DFT results

formula & symmetry & functional & density [g/cm³] & energy above competing phases [meV/atom] \\
\hline
CoLiBr$_{2}$F & C2/m, No. 12 & r2SCAN+U & 4.17 & 25 \\